DFT results

the gas-phase dissociative electron attachment e⁻ + Se(NEt2)(OH) → Se(OH) + NEt2⁻ was studied in r²SCAN-D4//ωB97X-D3(BJ) (remark: not checked against measurements), where its thermochemical threshold at 0 K equals 1.44 eV.
dissociation of adsorbed Zr(CH3)Cl3 into adsorbed ZrCl3 and CH3 on the Al-terminated (110) surface of D0₂₃ ZrAl3 was studied in RPBE//rev-vdW-DF2 (remark: this method puts whole depositions too far uphill), where its energy change of the surface reaction, each species adsorbed on its own equals 0.27 eV.
Within hybrid DFT (HSE06), a Zr atom (bonded to 2 F at 2.04 to 2.15 Å and 5 O at 2.04 to 2.16 Å; bonded to the added F; 1.6 Å into the orthorhombic Hf0.5Zr0.5O2 from the interface) at an O vacancy with added 2 F (charge 0; 0.7 Å into the orthorhombic Hf0.5Zr0.5O2 from the interface) in a stack of orthorhombic Hf0.5Zr0.5O2(100) on amorphous SiO2 (remark: one small model of the interface; the alloy is an ordered stand-in) is found to have a Zr IAO charge (ground state) of 1.63 e.
Within DFT (r2SCAN), the Ge_Si–O_Ni pair with O off-center in NiSi (nickel monosilicide) (#62) (MnP-type lattice, 96-site simulation cell, pair at r = 4.58 Å, nominal site separation 4.04 Å, coordination shells share no host atoms, 3 Si around O) is found to have a relaxation volume difference ΔΩ_rel (pair minus sum of isolated defects) of 0.0 Å³, a largest shift in position of any host atom of 0.32 Å, a partial charge on germanium from Bader analysis of 0.24 e, a nearest Ge–Ni separation of 2.32 Å, an off-center displacement of Ge of 0.05 Å and a partial charge on oxygen from Bader analysis of -1.73 e.
an O vacancy with added NH near the interface of amorphous HfO2 on amorphous SiO2 (0.3 Å into the a-HfO2 from interface 1) was studied in DFT (r2SCAN) (remark: one site in one model; a metastable level in HSE06; includes a wider rearrangement of the stack; the same calculation in HSE06 missed its lab check), where its ε(-1/-2) − E_VBM, a-HfO2 equals 3.11 eV.
A complex of oxygen-site fluorine and oxygen-site fluorine in cubic yttrium(III) oxide (#206) (charge state 0) was studied in DFT (r2SCAN) (remark: such values missed their lab check), where its initial-state O 1s core-level binding-energy shift relative to the perfect crystal (single atom 2.7 Å from the defect center, lower value of the 2 inequivalent sites at that distance) equals -0.07 eV, its initial-state ΔEB(O 1s) w.r.t. perfect crystal (one atom at r = 2.7 Å from defect center, higher-valued of 2 site types at this r) equals 0.19 eV, its defect-induced change in the 1s binding energy of one oxygen atom 2.9 Å from the center of the defect (initial-state model, relative to the perfect crystal) equals -0.21 eV, its initial-state O 1s core-level shift (CLS) in binding energy vs. pristine bulk, mean over 2 atoms 3.6 Å from the defect centre equals -0.14 eV, its defect-induced change in the 1s binding energy of one oxygen atom 4.0 Å from the center of the defect (initial-state model, relative to the perfect crystal) equals 0.12 eV and its defect-induced change in the 1s binding energy of one oxygen atom 4.4 Å from the center of the defect (initial-state model, relative to the perfect crystal) equals 0.10 eV.
Within r²SCAN+rVV10, a free-standing (100) slab of tetragonal (P42/nmc) Hf0.5Zr0.5O2 with 8 cation layers (indexed using lattice parameters 3.6, 3.6 and 5.2 Å, Hf planes alternating with Zr planes, 1 O-to-NH exchange(s) per 37 Å² on each of the two surfaces) (remark: not checked against measurements; it may have no barrier to the lower form; only metastable) is found to have a bulk-referenced out-of-plane strain between cation planes 1 and 2 (labeled from the surface, two-face average) of -15.9 %, a bulk-referenced out-of-plane strain between cation planes 2 and 3 (labeled from the surface, two-face average) of 5.3 %, a bulk-referenced out-of-plane strain between cation planes 3 and 4 (labeled from the surface, two-face average) of 1.3 % and a bulk-referenced out-of-plane strain between cation planes 4 and 5 (labeled from the surface, two-face average) of -1.7 %.
A complex of carbon-site sulfur and the silicon vacancy in 4H-silicon carbide (at the h site of C and the k site of Si, spin moment 2 μB in charge state 0 and 1 μB in charge state -1) was studied in HISS (remark: the spin is unsure; such values missed their lab check), where its vertical emission energy for radiative electron capture at charge state 0 equals 1.01 eV, its vertical absorption energy for exciting an electron from the defect at charge -1 to the conduction band equals 1.92 eV, its vertical emission energy for radiative hole capture at charge state -1 equals 1.76 eV and its vertical excitation energy from the VBM to the defect level, initial charge state 0 equals 2.67 eV.
The band of the scissor of CH2 bonded to C and Zn (one mode per cell) at the reacting site after the step O-H* + ZnEt2 → O-ZnEt* + C2H6 on amorphous InGaZnO4 surface carrying 6.9 × 10¹⁴ OH/cm² (supercell cross-section 1.2 nm²) was studied in rev-vdW-DF2 (remark: not checked against measurements; one small patch, and a learned potential made the glass; the product may have lower forms), where its IIR per cell (E ⊥ surface) equals 0.4 km/mol.
A vacancy of N next to interstitial H in β-Si3N4 (P63/m) (on the N site with 3 Si neighbours at a mean 1.74 Å, net spin 0 μB at charge -2 and 1 μB at charge -3) was studied in HISS (remark: such values missed their lab check), where its E(q = -2, Req of q = -3) − E(q = -2, Req of q = -2) equals 1.21 eV, its Huang–Rhys factor S for relaxation in charge state -2 from the geometry of charge state -3 equals 21, its ħΩ (charge -2, -2/-3 configuration coordinate) equals 51 meV, its E(q = -3, Req of q = -2) − E(q = -3, Req of q = -3) equals 1.05 eV, its Huang–Rhys factor S for relaxation in charge state -3 from the geometry of charge state -2 equals 19 and its ħΩ (charge -3, -2/-3 configuration coordinate) equals 48 meV.
Within transition-state theory on PBE0-D3(BJ) on r²SCAN+rVV10 geometries, one triplet O2 molecule in amorphous MgAl2O4 network (remark: not checked against measurements; a learned potential made the glass; the search can miss sites where the gas takes an electron or reacts; for the intact gas, which may also react with the glass; uncertain by an order of magnitude or more; a real film may be far more permeable; in some cells the gas is partly an ion, which semilocal DFT favours, or some of the gas's spin passes to the glass, or one of the path's saddles is unconfirmed, so the barrier may be too low, or a lower path may be missing, or what the saddle joins is unconfirmed, or another electronic state may be lower, or the top is approximate, as no saddle converged, or the gas reacts beyond the saddle, or the barrier is only a lower bound for its path) is found to have a median log10 gas permeability over 5 cells (mol·m⁻¹·s⁻¹·Pa⁻¹, dilute limit, 25 °C) of -77.8, a median log10 gas permeability over 5 cells (mol·m⁻¹·s⁻¹·Pa⁻¹, dilute limit, 200 °C) of -54.8 and a median log10 gas permeability over 5 cells (mol·m⁻¹·s⁻¹·Pa⁻¹, dilute limit, 400 °C) of -43.1.
Within r²SCAN ΔSCF on r²SCAN+rVV10 geometries, a Cl atom (bonded to Mo, and to Si and Co of the surface; one of 2 alike) of intact adsorbed MoCl5 on adsorbate-free (111) surface of CoSi2 with Si/Co/Si as its top three atomic layers (coverage 0.91 × 10¹⁴ cm⁻²) (remark: not checked against measurements; at best metastable, as a reacted form is lower) is found to have a Cl 2p3/2 binding energy shift relative to Cl bonded to H in gas-phase HCl (work function of the adsorbate-free surface added) of -3.27 eV, a Cl 2p3/2 BE shift, initial-state part (adsorbate-free surface WF added, reference: Cl bonded to H in gas-phase HCl) of 1.18 eV and a Cl 2p3/2 BE shift due to final-state effects, referenced to Cl bound to H in HCl vapor (WF of the adsorbate-free surface added to the BE) of -4.45 eV.
oxygen in-diffusion at the Si/Ti-terminated C54-TiSi2(131) surface (axes a < b < c, the most weakly bound atom of an adsorbed layer of 9.5 O atoms/nm² (7 per cell), with the others left on the surface, from its most stable site up to 2.15 Å deep to that 2.15 to 4.3 Å deep) was studied in rev-vdW-DF2 (remark: not checked against measurements; a lower route may have been missed; not the effective barrier, as the route passes a lower minimum that would trap the atom), where its ETS − EIS without zero-point energy equals 2.27 eV.
an unsupported (0001) slab of corundum-type α-Al2O3 (space group R-3c) containing 7 cation layers (clean 2×2 slab cell, 1 In replacing Al per 78 Å² cell, dopants one cation layer below the surface, indices w.r.t. the 4.8 × 4.8 × 13.0 Å cell) was studied in PBEsol on r²SCAN+rVV10 geometries (remark: not checked against measurements), where its solution energy (taking up bixbyite In2O3 and giving off corundum) equals 1.312 eV per In and its vacuum-level offset of the doped film minus that of the undoped film (dopant-side face relative to the opposite face) equals -0.11 eV.
Ru (ruthenium metal) (#225) (relaxed [111] tensile loading at a fixed hydrostatic pressure of −2 GPa, stress and strain measured from equilibrium at that pressure) was studied in DFT (r2SCAN) (remark: not checked against measurements; approximate; only a few wavevectors were tested), where its ideal strength (true stress, limited by phonon instability) equals 17.4 GPa and its relative elongation ΔL/L0 at the first loss of stability equals 3.3 %.
the solution-phase hydrolysis, assisted by acetic acid, of the Si-N bond of Si(NHSiH3)2F-NHSiH3 as a cluster model of silicon nitride (explicit solvation by 3 further H2O, 1 mol dm⁻³ etchant, by an associative mechanism) was studied in ωB97M-V/C-PCM//B3LYP-D4 (remark: this method missed its lab check; in ωB97M-V/SMD it lies below a neighboring minimum, so is no barrier from that side), where its relative Gibbs energy of the third transition state (hydrogen transfer, 25 °C, separated reactants = 0) equals 29.0 kJ/mol.